Simulation summary

GdBiSe3 [R3m] by r2SCAN+rVV10 -> n-type DOS effective mass 0.46 m₀, effective conduction band density of states (300 K) 7.8e+18 cm⁻³, energy distance to the next-lowest conduction band with the same spin orientation 0.65 eV, hole effective mass mp* 0.91 m₀, hole DOS effective mass 1.6 m₀, Nv at 300 K 4.9e+19 cm⁻³
TlFeMo2O8 [P-3m1] by r2SCAN+U -> n-type DOS effective mass 6.1 m₀, effective conduction band density of states (300 K) 3.8e+20 cm⁻³, energy distance to the next-lowest conduction band with the same spin orientation 0.09 eV, hole effective mass mp* 3.8 m₀, hole DOS effective mass 8.1 m₀, Nv at 300 K 5.8e+20 cm⁻³
C15H14N4O4 [P-1] by r2SCAN+rVV10 -> n-type DOS effective mass 8.0 m₀, effective conduction band density of states (300 K) 5.7e+20 cm⁻³, energy separation to the next conduction band 0.02 eV, hole effective mass mp* 4.5 m₀, hole DOS effective mass 6.2 m₀, Nv at 300 K 3.9e+20 cm⁻³
Lu2Ge2O7 [P-1] by r2SCAN meta-GGA -> n-type DOS effective mass 0.40 m₀, effective conduction band density of states (300 K) 6.3e+18 cm⁻³, energy separation to the next conduction band 1.31 eV, hole effective mass mp* 4.3 m₀, hole DOS effective mass 5.8 m₀, Nv at 300 K 3.5e+20 cm⁻³
C10H10F2N2O4 [P21] by r2SCAN+rVV10 -> n-type DOS effective mass 12 m₀, effective conduction band density of states (300 K) 9.8e+20 cm⁻³, energy separation to the next conduction band 0.12 eV, hole effective mass mp* 27 m₀, hole DOS effective mass 21 m₀, Nv at 300 K 2.5e+21 cm⁻³
colquiriite-type LiCaGaF6 by r2SCAN meta-GGA -> n-type DOS effective mass 0.62 m₀, effective conduction band density of states (300 K) 1.2e+19 cm⁻³, energy separation to the next conduction band 1.17 eV, hole effective mass mp* 23 m₀, hole DOS effective mass 35 m₀, Nv at 300 K 5.2e+21 cm⁻³
CrO(SeO4) [P-1] by r2SCAN meta-GGA -> n-type DOS effective mass 3.9 m₀, effective conduction band density of states (300 K) 1.9e+20 cm⁻³, energy distance to the next-lowest conduction band with the same spin orientation 0.05 eV, hole effective mass mp* 0.48 m₀, hole DOS effective mass 4.8 m₀, Nv at 300 K 2.6e+20 cm⁻³
KNa2UF6 [R3] by r2SCAN+U -> n-type DOS effective mass 0.39 m₀, effective conduction band density of states (300 K) 6.1e+18 cm⁻³, energy distance to the next-lowest conduction band with the same spin orientation 1.32 eV, energy separation to the opposite-spin conduction band minimum 0.14 eV, hole DOS effective mass 33 m₀, Nv at 300 K 4.7e+21 cm⁻³
KF2 [C2] by r2SCAN meta-GGA -> n-type DOS effective mass 22 m₀, effective conduction band density of states (300 K) 2.5e+21 cm⁻³, energy distance to the next-lowest conduction band with the same spin orientation 0.00 eV, energy separation to the opposite-spin conduction band minimum 0.06 eV, hole effective mass mp* 16 m₀, hole DOS effective mass 13 m₀
Rb3Y3PtO8 [R-3m] by r2SCAN meta-GGA -> n-type DOS effective mass 2.1 m₀, effective conduction band density of states (300 K) 7.7e+19 cm⁻³, energy separation to the next conduction band 0.67 eV, hole effective mass mp* 2.5 m₀, hole DOS effective mass 6.0 m₀, Nv at 300 K 3.7e+20 cm⁻³
CsHo2Ag3Te5 [Cmcm] by r2SCAN+rVV10 -> n-type DOS effective mass 0.81 m₀, effective conduction band density of states (300 K) 1.8e+19 cm⁻³, energy separation to the next conduction band 0.00 eV, hole effective mass mp* 0.38 m₀, hole DOS effective mass 0.49 m₀, Nv at 300 K 8.6e+18 cm⁻³
Ag2Zr(PO4)2 [P-3] by r2SCAN meta-GGA -> n-type DOS effective mass 0.65 m₀, effective conduction band density of states (300 K) 1.3e+19 cm⁻³, energy separation to the next conduction band 0.95 eV, hole effective mass mp* 4.9 m₀, hole DOS effective mass 14 m₀, Nv at 300 K 1.3e+21 cm⁻³
Cs5Ga3Se7 [C2/m] by r2SCAN+rVV10 -> n-type DOS effective mass 1.6 m₀, effective conduction band density of states (300 K) 4.9e+19 cm⁻³, energy separation to the next conduction band 0.00 eV, hole effective mass mp* 4.9 m₀, hole DOS effective mass 4.2 m₀, Nv at 300 K 2.1e+20 cm⁻³
Cs2Ce2ZrSe6 [C2/m] by r2SCAN+rVV10 -> n-type DOS effective mass 1.1 m₀, effective conduction band density of states (300 K) 3e+19 cm⁻³, energy distance to the next-lowest conduction band with the same spin orientation 0.18 eV, hole DOS effective mass 32 m₀, Nv at 300 K 4.5e+21 cm⁻³, energy offset ΔE to the next same-spin valence band 1.47 eV
SrSmAlO4 [I4mm] by r2SCAN meta-GGA -> n-type DOS effective mass 0.56 m₀, effective conduction band density of states (300 K) 1.1e+19 cm⁻³, energy separation to the next conduction band 1.60 eV, hole effective mass mp* 1.4 m₀, hole DOS effective mass 3.5 m₀, Nv at 300 K 1.6e+20 cm⁻³
DyTmH2Cl4 [P-6m2] by r2SCAN+rVV10 -> n-type DOS effective mass 3.6 m₀, effective conduction band density of states (300 K) 1.7e+20 cm⁻³, energy separation to the next conduction band 0.02 eV, hole effective mass mp* 1.9 m₀, hole DOS effective mass 2.2 m₀, Nv at 300 K 8.1e+19 cm⁻³
(NH4)2VO(P2O7) [P4bm] by r2SCAN+U+rVV10 -> n-type DOS effective mass 29 m₀, effective conduction band density of states (300 K) 3.9e+21 cm⁻³, energy distance to the next-lowest conduction band with the same spin orientation 0.00 eV, hole effective mass mp* 6.0 m₀, hole DOS effective mass 8.2 m₀, Nv at 300 K 5.9e+20 cm⁻³
Ba2Mg2As2O [P63/mmc] by r2SCAN+rVV10 -> n-type DOS effective mass 0.96 m₀, effective conduction band density of states (300 K) 2.4e+19 cm⁻³, energy separation to the next conduction band 0.08 eV, hole effective mass mp* 0.90 m₀, hole DOS effective mass 1.5 m₀, Nv at 300 K 4.4e+19 cm⁻³
Cs4Sn3Br10 [I4/mmm] by r2SCAN+rVV10 -> n-type DOS effective mass 0.73 m₀, effective conduction band density of states (300 K) 1.6e+19 cm⁻³, energy separation to the next conduction band 0.00 eV, hole effective mass mp* 0.14 m₀, hole DOS effective mass 0.32 m₀, Nv at 300 K 4.5e+18 cm⁻³
CsNaAg2I4 [I222] by r2SCAN+rVV10 -> n-type DOS effective mass 0.63 m₀, effective conduction band density of states (300 K) 1.3e+19 cm⁻³, energy separation to the next conduction band 1.16 eV, hole effective mass mp* 0.71 m₀, hole DOS effective mass 0.73 m₀, Nv at 300 K 1.6e+19 cm⁻³
K3In3OsO8 [R-3m] by r2SCAN meta-GGA -> n-type DOS effective mass 6.6 m₀, effective conduction band density of states (300 K) 4.2e+20 cm⁻³, energy distance to the next-lowest conduction band with the same spin orientation 0.06 eV, hole effective mass mp* 9.0 m₀, hole DOS effective mass 11 m₀, Nv at 300 K 9.1e+20 cm⁻³
CsCuMnSe2 [Cmme] by r2SCAN+rVV10 -> n-type DOS effective mass 0.55 m₀, effective conduction band density of states (300 K) 1e+19 cm⁻³, energy distance to the next-lowest conduction band with the same spin orientation 0.31 eV, hole effective mass mp* 2.2 m₀, hole DOS effective mass 3.1 m₀, Nv at 300 K 1.4e+20 cm⁻³
CsMnMoCl6 [P312] by r2SCAN+U+rVV10 -> n-type DOS effective mass 8.6 m₀, effective conduction band density of states (300 K) 6.4e+20 cm⁻³, energy distance to the next-lowest conduction band with the same spin orientation 0.01 eV, energy separation to the opposite-spin conduction band minimum 0.28 eV, hole effective mass mp* 13 m₀, hole DOS effective mass 8.1 m₀
C18H17NO [P-1] by r2SCAN+rVV10 -> n-type DOS effective mass 4.4 m₀, effective conduction band density of states (300 K) 2.3e+20 cm⁻³, energy separation to the next conduction band 0.14 eV, hole effective mass mp* 9.9 m₀, hole DOS effective mass 9.0 m₀, Nv at 300 K 6.8e+20 cm⁻³